First-principles data

At the DFT-LDA level, MgZn3O4 [P3m1] (+2% biaxial strain in the (0001) plane) shows an electron effective mass of 0.19 mₑ.
According to PW91, ordered Cd0.5Zn0.5S [No. 156] has an electron effective mass of 0.15 mₑ.
According to DFT (r2SCAN), a two-dimensional (2D) nanosheet of BiSbSe3 has an electron effective mass of 0.13 mₑ.
According to DFT (r2SCAN), Na2VNbO6 [No. 225] (remark: doubtful) has an electron effective mass of 0.44 mₑ.